We ran r2SCAN on Nb$_{3}$GaSi in Cmmm and found that its modulus of rigidity (G) is 116 GPa and its Young's modulus is 289 GPa.